r2SCAN+rVV10 on rescaled r2SCAN geometries gives the bound I–vacancy pair, with the vacancy on the Os site, in OsAl (Pm-3m) (remark: not checked against measurements; the lowest interstitial has a host atom off its site, which may take a high barrier to reach; the small cell strains the interstitial, raising its energy) a log10 of the vacancies per host atom needed to trap half of the I (100 °C) of -102.3, a log10 of the vacancies per host atom needed to trap half of the I (400 °C) of -56.7 and a log10 of the vacancies per host atom needed to trap half of the I (800 °C) of -35.5. RPBE on rescaled r2SCAN geometries gives the bound I–vacancy pair, with the vacancy on the N site, in Ti2N (P4_2/mnm) (remark: not checked against measurements; the lowest interstitial has a host atom off its site, which may take a high barrier to reach; in the undisturbed crystal it would dissolve less, bind to vacancies more strongly and perhaps move faster; the small cell strains the interstitial, raising its energy) a log10 of the vacancies per host atom needed to trap half of the I (100 °C) of -16.5, a log10 of the vacancies per host atom needed to trap half of the I (400 °C) of -9.4 and a log10 of the vacancies per host atom needed to trap half of the I (800 °C) of -6.0.